First-principles data

1. Cs$_{3}$Cu$_{3}$As$_{2}$ in R$\bar{3}$m, No. 166: DFT-HSE06 calculated min. direct gap 2.05 eV, crystal density 4.91 g cm⁻³, energy relative to competing phases -51 meV per atom
2. FeAl3O6 in R3: Slack's formula on r2SCAN+U's elastic constants κ$_{L}$ (Slack, 300 K) 33.7 W/m-K
3. MgCrP2O7 in C2: r2SCAN+U crystal density 3.43 g cm⁻³, energy relative to competing phases 20 meV per atom
4. Hg2MnI6 in P2/c: r2SCAN+U+rVV10 enthalpy of formation -0.5 eV atom⁻¹
5. BaSrTiO$_{4}$ in P2$_{1}$, No. 4: DFT-r2SCAN crystal density 4.18 g cm⁻³, energy relative to competing phases 85 meV per atom, crystal binding energy relative to isolated atoms 6.07 eV atom⁻¹
6. PtPS in P21/c: HSEsol enthalpy of formation -0.7 eV atom⁻¹
7. BaSrPI in R3m, No. 160: DFT-r2SCAN r2SCAN electronic dielectric constant 5.17
8. MnPtTe$_{3}$ in P$\bar{3}$m1, No. 164: r2SCAN+rVV10 largest local moment 4.05 μ_B, volume magnetization μ$_{0M}$ 0.00 T, absolute value of the spin polarization at E$_{F}$ 0.0 %, energy by which FM order is favored over the best competing order -319 meV per magnetic atom
9. LuNi$_{4}$Cd in F$\bar{4}$3m, No. 216: DFT-r2SCAN crystal density 10.55 g cm⁻³, energy relative to competing phases -52 meV per atom, crystal binding energy relative to isolated atoms 4.34 eV atom⁻¹, DOS(E$_{F}$) 0.67 per eV per atom
10. CrMo$_{2}$Cl$_{9}$ in P1, No. 1: DFT-r2SCAN crystal density 3.41 g cm⁻³, energy relative to competing phases 58 meV per atom, crystal binding energy relative to isolated atoms 3.46 eV atom⁻¹
11. Sr2(HF2)F5 in P-3m1: DFT-HSE06 calculated E$_{gap}$ 4.1 eV
12. LiAl$_{2}$SbO$_{6}$ in R3, No. 146: DFT-HSE06 calculated min. direct gap 5.11 eV
13. RbReCl$_{4}$ in Cmcm, No. 63: r2SCAN+rVV10 crystal density 4.45 g cm⁻³, energy relative to competing phases 46 meV per atom, crystal binding energy relative to isolated atoms 3.76 eV atom⁻¹
14. TlFeO2 in R-3m: DFT-r2SCAN magnetic moment per atom 0.0 μB/atom
15. Cs$_{2}$SnGeCl$_{6}$ in Fm$\bar{3}$m, No. 225: r2SCAN, harmonic lowest Γ-point optical phonon frequency (r2SCAN, negative if imaginary) -122 cm⁻¹, r2SCAN maximum zone-center phonon frequency without the nonanalytic correction 246 cm⁻¹, ω$_{min}$ at cell-doubling q-points (r2SCAN, negative if imaginary) -117 cm⁻¹, phonon ω$_{min}$ (r2SCAN, negative if imaginary, else 0) -122 cm⁻¹, max. phonon freq. (r2SCAN) 249 cm⁻¹
16. Sc$_{2}$OsGa in Fm$\bar{3}$m, No. 225: DFT-r2SCAN crystal density 8.39 g cm⁻³, energy relative to competing phases 63 meV per atom, crystal binding energy relative to isolated atoms 5.33 eV atom⁻¹, DOS(E$_{F}$) 0.48 per eV per atom
17. TiRe$_{2}$Al in Fm$\bar{3}$m, No. 225: DFT-r2SCAN modulus of rigidity 61 GPa, Young modulus 169 GPa
18. Al2Cr2S5 in P1: DFT-r2SCAN calculated min. direct gap 0.25 eV
19. ordered In$_{0.5}$Al$_{0.5}$Br$_{2}$ in I4$_{1}$/a, No. 88: DFT-HSE06 calculated E$_{gap}$ 4.0 eV
20. BaAlSiH in P3m1, No. 156: G0W0 with the Wannier-Mott model (from r2SCAN) (remark: estimated for the indirect exciton, with the direct one at 1.69 eV, and with the binding by the Wannier-Mott model) calculated optical energy gap from BSE on top of G0W0 1.30 eV
21. RhNbO$_{4}$ in I4$_{1}$md, No. 109: evGW0 from PBE E$_{g}$^dir (evGW₀) 1.97 eV
22. Bi$_{3}$O$_{3}$(OH)S in P2$_{1}$/m, No. 11: r2SCAN+rVV10 enthalpy of formation -1.2 eV atom⁻¹
23. YCrN$_{2}$ in R$\bar{3}$m, No. 166: DFT-r2SCAN crystal density 6.12 g cm⁻³, energy relative to competing phases 106 meV per atom, crystal binding energy relative to isolated atoms 5.60 eV atom⁻¹
24. K$_{3}$Hg$_{11}$ in Immm, No. 71: DFT-r2SCAN magnetic moment per atom 0.0 μB/atom
25. B$_{9}$O in C2/m, No. 12: DFT-r2SCAN enthalpy of formation -0.5 eV atom⁻¹
26. CsInTe$_{2}$ in C2/c, No. 15: r2SCAN+rVV10 crystal density 4.87 g cm⁻³, crystal binding energy relative to isolated atoms 2.99 eV atom⁻¹
27. CaNi3SiB in P6/mmm: DFT-r2SCAN magnetic moment per atom 0.0 μB/atom
28. LiAg$_{3}$F$_{6}$ in R$\bar{3}$, No. 148: DFT-r2SCAN crystal density 5.86 g cm⁻³, energy relative to competing phases 78 meV per atom, crystal binding energy relative to isolated atoms 3.13 eV atom⁻¹
29. CsSmS$_{2}$ in R$\bar{3}$m, No. 166: r2SCAN+rVV10 B$_{0}$ 46 GPa
30. WMoO6 in Pc: DFT-r2SCAN calculated min. direct gap 2.33 eV
31. B$_{2}$H$_{6}$ in C2/m, No. 12: DFT-HSE06 calculated E$_{gap}$ 6.3 eV
32. Y7As3 in P63mc: DFT-r2SCAN calculated E$_{gap}$ 0.0 eV